- CaGa₂PdPt in P4/nmm, (100) facet, t_film = 4.1 Å: r2SCAN+SOC near-Fermi-level density of states (DOS, window half-width ≈ 0.2 eV) 0.427 states/eV per atom
- MgCd4O5 in I-4, (100) surface, 11.8 Å film: HSE06 hybrid DFT calculated band gap E_g 0.9 eV
- AgBrO₂Sr₂ in R3̄m, (112̄0) facet, t_film = 8.0 Å: WC surface energy γ 0.7 J/m2
- AuSnAs in P1: HSE06 hybrid DFT calculated largest energy gap near the Fermi level 0.270 eV, calculated energy gap between occupied and unoccupied states 0.270 eV
- TaTcIrAl in F-43m, (110) surface, 10.9 Å film: DFT (PBEsol) surface energy γ 2.9 J/m2
- Au₂Cd₂InSn in P4̄m2: MS-PBEl (remark: doubtful) formation energy referenced to the F4̄3m phases of CdAuSn and CdAuIn 2.516 meV atom⁻¹
- CuNiTe, (001) slab, roughly 12 angstroms thick, using the ordered phase's crystallographic axes, outermost copper atoms replaced by manganese: HSE06 hybrid DFT near-Fermi-level density of states (DOS, window half-width ≈ 0.2 eV) 0.269 states/eV per atom, spin polarization ratio near the Fermi energy 25.50 %, maximum local spin moment 4.297 Bohr magnetons
- Si₄Sr₅ in C2/m, (010) facet, t_film = 9.6 Å: DFT (PBEsol) work function Φ 3.1 eV
- ScFeAl2 in P4/mmm, (110) surface, 8.3 Å film: HSE06 hybrid DFT work function Φ 3.5 eV
- Hf₂SSe₅Sn in Cm, Bi_Se (site 3 of 3), site fraction 1/30: HSE06+D3(BJ) (remark: doubtful) calculated largest energy gap near the Fermi level 0.344 eV, calculated energy gap between occupied and unoccupied states 0.000 eV
- CHf₆N₂ in P3̄1m, (112̄0) facet, t_film = 11.1 Å: HSE06 hybrid DFT work function Φ 3.2 eV
- RhSb in Pnma, (001) surface, 9.5 Å film: r2SCAN meta-GGA mean nearest-neighbor separation 2.595 angstrom, slab thickness between the outermost nuclei 8.608 angstrom, closest atom–atom distance 2.559 angstrom
- Cu₇Ni₂ in P3̄1m, (101̄0) facet, t_film = 7.5 Å: DFT (PBEsol) near-Fermi-level density of states (DOS, window half-width ≈ 0.2 eV) 0.656 states/eV per atom
- Ag₃NiPd₄ in Fmmm: r2SCAN meta-GGA magnetic moment 0.1 μ_B/atom
- Al₂GaTe₃ in C2/m: HSE06+D3(BJ) calculated direct gap E_g,dir 2.109 eV
- La₂Mg₂NSb₂ in I4/mmm, Vac_N⁰, 35-atom simulation cell, with respect to the elemental phases: DFT (PBEsol) ΔE_f 2.2 eV